DFT results

We ran r²SCAN+rVV10 on the (101̄0) facet of trigonal Na₃InCl₆ (P3̄1c) (terminated by a half layer of Na over 2 Cl) and found that its displacement of surface sodium atoms away from the middle of the slab is -0.28 Å.
We ran DFT-r2SCAN on the (001) surface of CuAl (Pmma) (ending in Cu over Al) and found that its displacement of surface copper atoms away from the middle of the slab is -0.20 Å.
We ran r²SCAN+U on the (101̄4) facet of rhombohedral ZnMn₃O₇ (R3̄) (terminated by a half layer of O over O, a half layer of Zn, Mn, a half layer of O and Mn) and found that its displacement of surface oxygen atoms away from the middle of the slab is -0.03 Å.
When the (001) surface of SrRuO3 (C2/m) (ending in Sr over O) is calculated with DFT-r2SCAN, the displacement of surface strontium atoms away from the middle of the slab is -0.57 Å.
We ran DFT-r2SCAN on the (110) surface of Rb3AuPb4 (Pmmn) (ending in half a plane of Rb over Rb and Pb) and found that its displacement of surface rubidium atoms away from the middle of the slab is -0.36 Å.
We ran r²SCAN+U on the (110) surface of Sr3Fe2O5 (Cmmm) (ending in half a plane of Sr over O, Sr and O) and found that its displacement of surface strontium atoms away from the middle of the slab is -0.10 Å.
When the (011̄2) facet of rhombohedral ordered Ga₀.₂₅Al₁.₇₅O₃ (R3̄) (terminated by a half layer of O over 4 O and GaAl₃) is calculated with DFT-r2SCAN, the displacement of surface oxygen atoms away from the middle of the slab is -0.01 Å.
We ran DFT-r2SCAN on the (001) facet of tetragonal SrRu₂Zn₂B (P4/mmm) (terminated by a half layer of Sr over Zn) and found that its displacement of surface strontium atoms away from the middle of the slab is -0.25 Å.
When the (10-11) surface of Ca2LaAg2Al7 (R-3m) (ending in half a plane of La over Al) is calculated with DFT-r2SCAN, the displacement of surface lanthanum atoms away from the middle of the slab is -0.30 Å.
We ran DFT-r2SCAN on the (310) surface of β-Zr (Im-3m) (ending in half a plane of Zr over Zr) and found that its displacement of surface zirconium atoms away from the middle of the slab is -0.40 Å.
We ran DFT-r2SCAN on the (001) facet of monoclinic La₂Al₂Ge₃ (C2/m) (terminated by Ge over Al) and found that its displacement of surface germanium atoms away from the middle of the slab is -0.14 Å.
We ran r²SCAN+rVV10 on the (121) facet of monoclinic ordered SrTe₀.₇₅S₀.₂₅ (P2/c) (terminated by Sr over Sr₂Te₃S) and found that its displacement of surface strontium atoms away from the middle of the slab is -0.17 Å.